First-principles data

CaAs2N4 (Cc, No. 9) by DFT (PBEsol) (remark: doubtful) => orientationally averaged effective hole mass (harmonic average) 1.331 m₀
ordered In0.4Al0.6P0.8As0.2 (R3m, No. 160) by r²SCAN-L => orientationally averaged effective hole mass (harmonic average) 0.309 m₀
Sc2O2S (Immm, No. 71) by DFT-LDA => orientationally averaged effective hole mass (harmonic average) 1.549 m₀
ordered Ga0.2Al0.8P0.8As0.2 (R3m, No. 160) by PBEsol+D3(BJ) => orientationally averaged effective hole mass (harmonic average) 0.323 m₀
Al6P5As (P-4m2, No. 115) by SCAN+rVV10 => orientationally averaged effective hole mass (harmonic average) 0.384 m₀
ordered K2Sn0.5Ge0.5SeTe (Pm, No. 6) by DFT-LDA => orientationally averaged effective hole mass (harmonic average) 0.346 m₀, ΔH_mix relative to K2SnSeTe (P21/m) and K2GeSeTe (P21/m) -1.186 meV/atom
ordered K0.25Rb0.75SrAs (I4mm, No. 107) by DFT (PBEsol) => orientationally averaged effective hole mass (harmonic average) 0.776 m₀, isotropic shear modulus μ (Hill approximation) 5.21 GPa, E_VRH 14.31 GPa, elastic stiffness coefficient c11 33.36 GPa, elastic stiffness coefficient c12 6.11 GPa, elastic stiffness coefficient c13 14.87 GPa
Rb3OI (Pm-3m, No. 221) by DFT (r2SCAN) => orientationally averaged effective hole mass (harmonic average) 1.176 m₀